DFT results

Hg₃ZnSe₂Te₂ (Pm) / WC (remark: doubtful: it includes the strain energy of another functional's geometry) / energy of formation -0.20 eV per atom
ReSTe (F4̄3m) / RPBE (remark: doubtful: it includes the strain energy of another functional's geometry) / energy of formation -0.30 eV per atom
TaMoN2 (P-3m1) / PBEsol / energy of formation -0.86 eV per atom
HfW (Cmmm) / MACE-MPA-0 (machine-learned potential) / energy of formation 0.15 eV per atom